{"formula": "AlP2N3", "sg": "P-3m1", "xc": "LDA", "DOS within ~0.4 eV of E_F [states/eV per atom]": 0.185}
{"formula": "NiAgSn6", "sg": "R-3", "xc": "LDA", "DOS within ~0.4 eV of E_F [states/eV per atom]": 0.431}